crystal	space group	system	functional	result
monoclinic Pd3NiGe4	Pm	neutral palladium monovacancy (VPd) (site 3 of 3), 32-atom cell, from the pure elements	r2SCAN	defect formation enthalpy ΔH_f 1.85 eV
BaSrCrO4	P21/m	(100) surface, 11.1 Å film	HSE06	IP 4.56 eV